First-principles data

compound; case; theory; remark; reaction enthalpy at 298 K [eV]
reaction 5 MoOCl4(g) + 13/2 Si2H6(g) → Mo5Si3(s) + 5 SiCl4(g) + 5 SiO(g) + 39/2 H2(g); -; ωB97M(2) with measured sublimation enthalpies and rev-vdW-DF2's formation energy of the solid; the same calculation in ωB97M-V missed its lab check; -16.51
reaction Ru(acac)3(g) + 2 AlH(CH3)2(g) → RuAl(s) + AlH2(acac)(g) + 2 CHCCCH(g) + 4 CO(g) + 7 H2(g) + 2 CH4(g); acac: acetylacetonate; ωB97M-V with measured sublimation enthalpies and rev-vdW-DF2's formation energy of the solid; this method missed its lab check; 8.49
reaction Pt(acac)2(g) + 3/4 Zn(C2H5)2(g) → Pt(s) + 3/4 Zn(g) + 7/4 Hacac(g) + 15/8 C2H4(g) + 1/2 CO(g); Hacac: acetylacetone (enol), acac: acetylacetonate; ωB97M(2) with measured sublimation enthalpies; the same calculation in ωB97M-V missed its lab check; 0.67
reaction Co(CH2CHCH2)(CO)3(g) + 4 SiH3Cl(g) → CoSi2(s) + 2 SiCl2(g) + 3/2 C2H2(g) + 3 CO(g) + 7 H2(g); -; ωB97M-V with measured sublimation enthalpies and rev-vdW-DF2's formation energy of the solid; this method missed its lab check; 4.14
reaction Ir(cod)Cp(g) + 67/2 H2O2(g) → Ir(s) + 12 CO2(g) + CO(g) + 42 H2O(g); cod: 1,5-cyclooctadiene; ωB97M(2) with measured sublimation enthalpies; the same calculation in ωB97M-V missed its lab check; -109.87
reaction Ru(hfac)2(CO)2(g) + 18 H2O(g) → Ru(s) + 12 CO2(g) + 13 H2(g) + 12 HF(g); hfac: hexafluoroacetylacetonate; ωB97M(2) with measured sublimation enthalpies; the same calculation in ωB97M-V missed its lab check; -0.64
reaction Rh(C2H4)2(acac)(g) + 13/2 H2(g) → Rh(s) + 2 CO(g) + 7 CH4(g); acac: acetylacetonate; ωB97M-V with measured sublimation enthalpies; this method missed its lab check; -5.61
reaction Ni(Me-amd)2(g) + 3 Al(CH3)3(g) → NiAl(s) + 2 Al(Me-amd)(CH3)2(g) + 5 CH3(g); Me-amd: N,N'-dimethylacetamidinate; ωB97M-V with measured sublimation enthalpies and rev-vdW-DF2's formation energy of the solid; this method missed its lab check; 3.16
reaction MoH2Cp2(g) + 5 O2(g) → Mo(s) + 10 CO(g) + 6 H2(g); -; ωB97M(2) with measured sublimation enthalpies; the same calculation in ωB97M-V missed its lab check; -13.54
formation of solid tungsten from WCl5(g) and 5/6 (CH3)3CNH2(g) with evolution of 5/6 CH3CCH(g), 5/6 HCN(g) and 5 HCl(g); -; CCSD(T) with measured sublimation enthalpies; -; 3.69
reaction Ti(CH3)Cl3(g) + 2/3 Si3H8(g) → TiSi2(s) + 2/3 H2(g) + CH4(g) + 3 HCl(g); -; ωB97M(2) with measured sublimation enthalpies and rev-vdW-DF2's formation energy of the solid; the same calculation in ωB97M-V missed its lab check; 0.10
reaction ScCp3(g) + 5/4 SiH3Cl(g) → ScSi(s) + 3 CpH(g) + 1/4 SiHCl3(g) + 1/2 HCl(g); -; ωB97M(2) with measured sublimation enthalpies and rev-vdW-DF2's formation energy of the solid; the same calculation in ωB97M-V missed its lab check; 1.94